First-principles data

anti-rutile dititanium nitride, neutral Ti monovacancy, periodic cell with 24 atoms by vdW-DF → density of states within about 0.4 eV of the Fermi energy 0.619 states/eV per atom
Cu$_{4}$Zr$_{3}$Si$_{2}$ (No. 157), In on the Si site, sublattice concentration 1/6 by LDA → density of states within about 0.4 eV of the Fermi energy 0.434 states/eV per atom
HfZrNb2O8 (I-42m) by RPBE (remark: doubtful) → density of states within about 0.4 eV of the Fermi energy 0.519 states/eV per atom
AgCuAs₂S₂ (Pmn2₁), neutral point defect Cu_Ag, 24-atom cell by PBEsol → density of states within about 0.4 eV of the Fermi energy 0.086 states/eV per atom
zirconium carbosulfide MAX phase, Cl on the S site, sublattice concentration 1/8 by r2SCAN → density of states within about 0.4 eV of the Fermi energy 0.263 states/eV per atom
HfTi$_{2}$CN$_{2}$ (No. 156) by LDA → density of states within about 0.4 eV of the Fermi energy 0.347 states/eV per atom
Ir$_{2}$RuWO$_{8}$ (No. 65), neutral O monovacancy (next to 1 Ir, 1 Ru and 1 W), periodic cell with 24 atoms by r2SCAN → density of states within about 0.4 eV of the Fermi energy 0.299 states/eV per atom
SnTiSe$_{4}$ (No. 164), Sb on the Se site (next to 3 Ti), sublattice concentration 1/16 by vdW-DF-cx → density of states within about 0.4 eV of the Fermi energy 0.326 states/eV per atom
Ir$_{3}$Te$_{2}$Se$_{4}$ (No. 8) by r2SCAN → density of states within about 0.4 eV of the Fermi energy 0.216 states/eV per atom, mixing enthalpy with respect to C2/m IrTe$_{2}$ and C2/m IrSe$_{2}$ -3.674 meV atom⁻¹
D03 Co$_{3}$Fe by PBEsol → density of states within about 0.4 eV of the Fermi energy 1.273 states/eV per atom, spin polarisation in the vicinity of the Fermi level -72.54 %, largest on-site spin moment 2.572 μB, ΔE$_{mix}$ vs. Im-3m Fe and Im-3m Co -25.96 meV atom⁻¹
ordered Al$_{0.5}$In$_{0.5}$ (No. 123) by RPBE → density of states within about 0.4 eV of the Fermi energy 0.455 states/eV per atom, frequency of the highest optical mode at Γ in the computed cell 174.6 cm-1
Al$_{4}$NiCoRu$_{2}$ (No. 166) by rSCAN (remark: doubtful) → density of states within about 0.4 eV of the Fermi energy 0.203 states/eV per atom